Crystal	Space group	Functional	DOS within ~0.2 eV of E<sub>F</sub> [states/eV per atom]
AsGaIn<sub>2</sub>N<sub>2</sub>	#156	rev-vdW-DF2	0.103